crystal  symmetry  system  theory  result
2H-tungsten diselenide  P6<sub>3</sub>/mmc  V<sub>Se</sub>–Re<sub>W</sub>, 2H polytype, at the measured lattice, charge -1, atom: Se with 1 Re at 2.47 Å and 2 W at 2.49 Å, 2.5 Å from the defect  r2SCAN  ground-state q<sub>Bader</sub>(Se) -0.50 e; change in Se Bader charge relative to the perfect crystal 0.04 e
HfSe2  P-3m1  1T polytype  r²SCAN+rVV10  Bader charge of Se on the site beside 3 Hf -1.01 e; Bader charge of Hf on the site beside 6 Se 2.03 e